Simulation summary

formula, case, theory, remark, isotropic ²⁷Al hyperfine coupling a [MHz], axial ²⁷Al hyperfine coupling b (A∥ = a + 2b) [MHz]
wurtzite AlN, "hafnium–vacancy complex (Hf_Al–V_N), charge -1, spin 1/2, about C1 symmetry, nucleus: Al with 4 N at 1.87 to 1.90 Å, 5.28 Å from the atom with the most spin", DD-PBE0 on HSE06 geometries, the isotropic part lacks core polarization, 27.2, 1.94